crystal, system, theory, remark, "adsorption energy for molecular (undissociated) adsorption, negative if favourable [eV]"
clean (110) surface of molybdenum, "tetrakis(dimethylamido)hafnium adsorbed on a full inhibitor layer of butylphosphonic acid (bound by BuPO3H2 → PC4H10O3* + ½ H2; 5.9 per nm²), less one molecule per cell,, simulation cell cross-section 1.54 nm²", r²SCAN+rVV10, not checked against measurements; the reference layer relaxed to a lower form, -0.63
bare Ru(0001), "trichloro(cyclopentadienyl)hafnium adsorbed, 1.01 nm² cell", r²SCAN+rVV10, the adsorbed molecule has a nearly broken bond, -3.56
a-SiO2 (4.1 OH/nm²), "tricarbonyl(cycloheptatriene)molybdenum adsorbed on a full inhibitor layer of trimethoxy(propyl)silane (bound by Si(nPr)(OMe)3 + H* → SiC5H13O2* + CH4O; 2.8 per nm²), less one molecule per cell,, simulation cell cross-section 1.45 nm²", r²SCAN+rVV10, not checked against measurements; one patch of a glass that a learned potential made; the slab has a lower form, -0.95
a-Al2O3 (7.2 OH/nm²), "benzoic acid adsorbed, simulation cell cross-section 1.11 nm²", optB88-vdW//r²SCAN+rVV10, not checked against measurements; includes a surface proton's move; one patch of a glass that a learned potential made; the slab has a lower form, -1.62
bare W(110), "tetrakis(dimethylamido)molybdenum adsorbed on a full inhibitor layer of acetylacetone (enol) (bound by Hacac → C5H7O2* + ½ H2; 2.7 per nm²), 1.48 nm² cell", rev-vdW-DF2//r²SCAN+rVV10, not checked against measurements, -0.65
amorphous Si3N4 with 4.3×10¹⁴ cm⁻² NH2 and 4.3×10¹⁴ cm⁻² NH, "tricarbonyl(1,3-cyclohexadiene)ruthenium adsorbed on a full inhibitor layer of butanal (bound by butanal → C4H8O*; 0.9 per nm²), simulation cell cross-section 1.16 nm²", optB88-vdW//r²SCAN+rVV10, not checked against measurements; one patch of a glass that a learned potential made; the slab has a lower form, -0.99
"O-covered TiN(111) (1 ML O in the sites the next N layer would occupy), 1/3 of the O carrying H", "(cyclopentadienyl)tris(dimethylamido)hafnium adsorbed, simulation cell cross-section 0.93 nm²", rev-vdW-DF2//r²SCAN+rVV10, not checked against measurements; crowded by its periodic images, -1.27
clean (111) surface of copper, "(diisopropylamino)silane adsorbed on a full inhibitor layer of aniline (bound by aniline → C6H6N* + ½ H2; 5.4 per nm²), less one molecule per cell,, simulation cell cross-section 1.48 nm²", optB88-vdW//r²SCAN+rVV10, not checked against measurements, -0.57
a-Ta2O5 (4.7 OH/nm²), "tetrakis(ethylmethylamido)hafnium adsorbed, simulation cell cross-section 1.27 nm²", optB88-vdW//r²SCAN+rVV10, not checked against measurements; crowded by its periodic images; one patch of a glass that a learned potential made; the slab has a lower form, -2.23
amorphous HfO2 with 6.7 OH per nm², "pyridine adsorbed, 1.19 nm² cell", ωB97M-V//r²SCAN+rVV10, not checked against measurements; one patch of a glass that a learned potential made, -1.47